First-principles data

- 4H-SiC (P63mc), Ti on Si's site next to interstitial H, on the quasi-cubic site of Si, net spin 0 μB at charge +1 and 1 μB at charge 0: r²SCAN + one-dimensional multiphonon theory with HSE06 coupling (remark: one charge is never the lowest (negative U); one vibration describes it poorly; the carrier changes its orbital on the way; such values missed their lab check badly, and real capture can be far faster) hole-capture cross section of the 0 charge state at 300 K, direct multiphonon process 5.9e-24 cm²
- LiF(s) (Fm-3m), etch reaction LiF(s) + Hdmae(g) → Li(dmae)(g) + HF(g) (dmae = 2-dimethylaminoethoxide): rev-vdW-DF2//r²SCAN+rVV10 (remark: only r2SCAN+rVV10 has a lab check's verdict) overall reaction energy per atom removed 3.10 eV
- near-interface N dangling bond with mixed back bonds (two Si, one Ga) for Si$_{3}$N$_{4}$ on polar-oriented Al$_{0.25}$Ga$_{0.75}$N, 1.5 Å into the amorphous Si3N4 from interface 1, the metal face, (0001), of Al0.25Ga0.75N against Si3N4, total charge 0, reaction: N-H → bare N + H on a nearby anion: r2SCAN (remark: one path at one site in one model; not checked against measurements) forward barrier height 0.35 eV, E$_{a}$,rev 0.25 eV, energy difference between final and initial states, E$_{f}$ − E$_{i}$ 0.10 eV
- wurtzite Al$_{0.67}$Sc$_{0.33}$N(0001) film sandwiched between two Pt(111) electrodes under short-circuit boundary conditions, 8 cation planes, zigzag-chain alloy, strained fcc platinum electrodes, atomically sharp interfaces, single domain, 1 ML Hf substituting all outermost film cations at the top interface, polarization pointing away from the top electrode: PBEsol with a finer k-mesh on r²SCAN+rVV10 geometries (remark: the same calculation in HSE06 missed its lab check) electron SBH at the interface on the tail side of the polarization vector 2.11 eV, E$_{C}$ − E$_{F}$ at the interface that the polarisation points towards 1.58 eV, hole barrier height for polarization directed away from the interface 0.40 eV, hole SBH at the interface on the head side of the polarization vector 0.93 eV
- bare TiN(100) modified by 3:1 Cl-for-N replacement (1.4/nm²), recoil ejection of TiCl from the surface, outward-normal kick to the whole TiCl group incl. shared ligands, 4 Ti-N and 3 Cl-Ti bonds to the surface, Ti 2.53 Å below the highest atom, 0.71 nm² cell, 0 K, one trajectory, 9.946 eV recoil, departing fragment = kicked atoms plus ligands that stayed on them, minus any that broke away: r²SCAN molecular dynamics KE_⊥ of the departing fragment at 12.54 fs 8.54 eV, KE_⊥ of the departing fragment at 22.66 fs 7.40 eV, KE_⊥ of the departing fragment at 36.06 fs 5.99 eV, KE_⊥ of the departing fragment at 51.05 fs 4.69 eV, KE_⊥ of the departing fragment at 66.98 fs 3.92 eV, KE_⊥ of the departing fragment at 83.24 fs 3.54 eV
- clean (100) surface of MgO, reaction MgCl2* + THF(g) → MgCl2(THF)* at a top Mg atom (originally bonded to 5 O), 1.41 nm² surface cell: rev-vdW-DF2//r²SCAN+rVV10 (remark: not checked against measurements; a state may be metastable) energy of reaction for ligand uptake -1.01 eV
- amorphous In-Ga oxide (In:Ga = 1:5), O atom (bonded to 1 In and 2 Ga at 1.86 to 2.06 Å), defect-free, quenched sample 3: HSE06 on r²SCAN geometries (remark: such values missed their lab check; a learned potential made the glass) C_Q(¹⁷O) 4.92 MHz
- Al$_{0.25}$Ga$_{0.75}$N coherently grown on (0001)-oriented GaN, Al atom (bonded to 3 N at 1.87 to 1.91 Å; 1.9 Å from the defect's centre; 1.0 Å into the Al0.25Ga0.75N from the interface at the N face (000-1) of GaN) at an N vacancy (charge 0; spin moment 1 μB; 1.6 Å into the Al0.25Ga0.75N from the interface at the N face (000-1) of GaN) in a stack: PBEsol ΔSCF on HSE06 geometries (remark: atoms' shifts narrowly missed their lab check; one small model of the interface; the alloy is an ordered stand-in; the frozen core made Al's shifts 12% off in test molecules) aluminum 2p chemical shift excluding final-state screening, referred to the average photoemission line inside the Al$_{0.25}$Ga$_{0.75}$N without the defect 0.63 eV
- interstitial H atom close to the interface of HfO$_{2}$/SiO$_{2}$ with Si$_{0.5}$Ge$_{0.5}$(001) pseudomorphically strained to Si, 0.6 Å into the amorphous SiO2 from interface 1, the upper (001) face of Si0.5Ge0.5 against SiO2, bonded to 1 Ge + 1 Si at charge +1, bonded to 1 Si at charge -1: r2SCAN (remark: one site in one model; its rebonding leaves an atom further out short of a bond; its depth differs with its charge; the same calculation in HSE06 missed its lab check) spacing of the (q/q−1) and (q+1/q) charge transition levels, U_eff = ε(q/q−1) − ε(q+1/q), at q = 0 0.19 eV
- SiCl$_{4}$* dissociation to SiCl$_{3}$* + Cl* on the (100) face of Ni-terminated δ-Ni$_{2}$Si, axes chosen so that b < a < c, carrying 13.4 Si per nm², surface cell area 1.05 nm²: RPBE//rev-vdW-DF2 (remark: the saddle is mainly another motion than the bond's breaking) saddle-point energy with respect to the gaseous reactant 1.06 eV
- gas-phase reaction HfCpCl3 + cyclo[OSiH2OSiH2OSiH2] → Hf(OSiH2OSiH2OSiH2(cyclo[CHCHCHCHCH]))Cl3, second reactant: a molecular model of a siloxane ring of three Si; surface modeled: silica: transition-state theory with Eckart tunneling on r²SCAN-D4//ωB97X-D3(BJ) (remark: not checked against measurements; another of the model's groups binds in the highest saddle, which may lie too low) log10 of the high-pressure-limit rate constant (cm³ molecule⁻¹ s⁻¹) at 100 °C -36.3, log10 of the high-pressure-limit rate constant (cm³ molecule⁻¹ s⁻¹) at 200 °C -32.1, log10 of the high-pressure-limit rate constant (cm³ molecule⁻¹ s⁻¹) at 300 °C -29.3, log10 of the high-pressure-limit rate constant (cm³ molecule⁻¹ s⁻¹) at 400 °C -27.3
- the reactant complex of the gas-phase protolysis Al(CH3)F2 + HF → AlF3 + CH4, singlet: ωB97X-D3(BJ) r_H–C (bond formed during the reaction) 3.61 angstrom, H–C Mayer BO (bond made in the reaction) 0.00
- amorphous ternary oxide containing gallium and zinc in a mole ratio of 1 to 1, O atom (bonded to 1 Ga and 2 Zn; 3.97 Å from the defect) at interstitial H (charge +1; as a hydroxyl; nearest metals Zn at 2.4 Å, Ga at 2.4 Å, Zn at 2.4 Å, Ga at 2.6 Å and Zn at 3.0 Å): r2SCAN (remark: such values missed their lab check; a learned potential made the glass) C_Q(¹⁷O) 5.06 MHz, EFG asymmetry parameter η 0.11
- amorphous InGaZnO4 (cooled at 3 K/ps), O atom (neighbours Ga at 1.80 Å (which has 4 O), Zn at 1.94 Å (4 O), Zn at 1.99 Å (5 O); 3.3 Å from the defect) at an O vacancy (charge 0; the missing O was bonded to 2 In, 1 Ga and 1 Zn; nearest metals Ga at 1.5 Å, Zn at 1.8 Å, In at 2.0 Å, In at 2.5 Å and Zn at 3.3 Å): LAK with a full core hole on r²SCAN geometries (remark: such values missed their lab check; a learned potential made the glass) shift in the O K-edge absorption threshold with respect to the same atom without the defect -0.09 eV, centre-of-gravity shift of the O K-edge absorption spectrum with respect to the same atom in the defect-free cell 0.24 eV
- tetragonal NbAs (niobium monoarsenide) (I4$_{1}$md), freestanding 2.95-nm-thick (001)-oriented thin film, 20-atomic-layer film with inequivalent surfaces, ordered H overlayer (8.3 atoms nm⁻²) on the Nb-terminated top side, at 300 K, current parallel to the less conductive in-plane <100> axis, atomic-sphere projection: r2SCAN (remark: magnetic here, unlike the bulk, perhaps spuriously; its moments are unsure; functionals differ widely on its moments; not relaxed again in its lowest spin state; another spin state competes) G$_{layer}$/G$_{total}$ (ballistic, layer 12 from the top, As) 0.8 %, G$_{layer}$/G$_{total}$ (ballistic, layer 13 from the top, Nb) 5.3 %, G$_{layer}$/G$_{total}$ (ballistic, layer 14 from the top, As) 1.4 %, G$_{layer}$/G$_{total}$ (ballistic, layer 15 from the top, Nb) 9.4 %, G$_{layer}$/G$_{total}$ (ballistic, layer 16 from the top, As) 1.2 %, G$_{layer}$/G$_{total}$ (ballistic, layer 17 from the top, Nb) 8.1 %
- isolated Hf adatom on Al(100): PBEsol (remark: the same calculation in r2SCAN+rVV10 missed its lab check on barriers) minimum activation energy for surface diffusion by hopping 0.713 eV, activation energy for adatom exchange with a surface atom 0.163 eV